formula; space group; case; method; result; experimental value
Ni2Pt7Zn7Ga2; Cmmm; -; r2SCAN; "density 13.97 g/cm³; energy above competing phases 22 meV/atom; cohesive energy 4.17 eV/atom; states at Fermi level 0.21 per eV per atom"; -
Sc2Te3; C2/m; no spin; r²SCAN+rVV10; "density 5.28 g/cm³; cohesive energy 4.59 eV/atom"; Sc2Te3 (phase not stated): density = 5.29 g/cm³, cohesive energy = 4.38 eV per atom (heats of formation)
InCdNi3S2; R-3m; -; r²SCANh; "density 6.93 g/cm³; energy above competing phases 13 meV/atom"; -
Heusler SnFeRu2; -; -; r2SCAN; "density 10.58 g/cm³; energy above competing phases -41 meV/atom; cohesive energy 5.23 eV/atom; states at Fermi level 0.47 per eV per atom"; -
TiPbI6; P-3m1; -; r2SCAN; "density 4.27 g/cm³; energy above competing phases 8 meV/atom; cohesive energy 2.71 eV/atom"; -
Sc4Fe3Co5; P-6m2; -; r2SCAN; "density 6.27 g/cm³; energy above competing phases 31 meV/atom; cohesive energy 4.72 eV/atom; states at Fermi level 0.75 per eV per atom"; -
Al2ZnIr; Fm-3m; -; r²SCAN+rVV10; "density 9.38 g/cm³; energy above competing phases 180 meV/atom; cohesive energy 4.65 eV/atom; states at Fermi level 0.26 per eV per atom"; -
TiO2; Pnnm; -; r2SCAN; "density 3.79 g/cm³; energy above competing phases 101 meV/atom; cohesive energy 6.68 eV/atom"; TiO2 (phase not stated): density = 4.26 g/cm³, cohesive energy = 1913 kJ/mol, or 6.609 eV per atom (standard enthalpy of atomisation at 298 K)
MgCu5Ba6Li5Ge4Si2S24; P1; -; r2SCAN; "density 3.60 g/cm³; energy above competing phases 30 meV/atom; cohesive energy 4.19 eV/atom"; -
Hg32Be7RhSe40; P-4; -; r²SCAN+rVV10; "density 7.72 g/cm³; energy above competing phases 55 meV/atom; cohesive energy 2.39 eV/atom; states at Fermi level 0.01 per eV per atom"; -
SnZnF6; R-3; -; r²SCAN+rVV10; "density 4.89 g/cm³; energy above competing phases -73 meV/atom; cohesive energy 4.03 eV/atom"; -
CaSi4O9; C2/m; -; r2SCAN; "density 2.70 g/cm³; cohesive energy 6.33 eV/atom"; -
(N2O)(PF5)7; P3m1; -; r²SCAN+rVV10; "density 2.59 g/cm³; energy above competing phases 21 meV/atom; cohesive energy 4.15 eV/atom"; -
ordered BeSn0.5Si0.5As2; I-4; -; r2SCAN; "density 4.68 g/cm³; energy above competing phases 14 meV/atom; cohesive energy 3.62 eV/atom"; -
Hf23Sn12; P-62m; no spin; r2SCAN; "density 12.09 g/cm³; cohesive energy 5.60 eV/atom; states at Fermi level 0.572 per eV per atom"; -
Ag3LuO6; P3121; -; r2SCAN; "density 7.48 g/cm³; energy above competing phases 56 meV/atom; cohesive energy 4.01 eV/atom"; -